First-principles data

Within rev-vdW-DF2, the reaction HCOOH* → HCO* + OH* on Ru(10-15) precovered with 2.4 Me-amd per nm² (1.69 nm² cell, Me-amd: N,N'-dimethylacetamidinate) (remark: this method missed its lab check on clean surfaces' barriers; an adsorbed state may be short-lived) is found to have an Ea of the reverse step, with the products adsorbed apart as the reference of 1.31 eV.
the bond-breaking step CH3OH* → CH3O* + H* on oxygen-precovered molybdenum (110), 10.7 O nm⁻² (surface cell area 1.12 nm²) was studied in RPBE//rev-vdW-DF2 (remark: the layer rearranges into a lower form than its reference; the layer has a lower arrangement that the search missed), where its Ea of the reverse step, with the products adsorbed apart as the reference equals 1.82 eV.
Within r2SCAN+rVV10//rev-vdW-DF2, the reaction CH3CH2OH* + F* → CH3CH2O* + HF* on Rh(111) precovered with 9.9 F per nm² (1.01 nm² cell) (remark: the same calculation in rev-vdW-DF2 missed its lab check on clean surfaces' barriers; an adsorbed state may be short-lived; the slab's lower magnetic state isn't used) is found to have an Ea of the reverse step, with the products adsorbed apart as the reference of 1.23 eV.
Within rev-vdW-DF2, HCHO* → CH2* + O* on EtCp-precovered Ir(111) (1.9 EtCp/nm²) (surface cell area 1.61 nm²) (remark: this method missed its lab check on clean surfaces' barriers; an adsorbed state may be short-lived) is found to have an Ea of the reverse step, with the products adsorbed apart as the reference of 1.14 eV.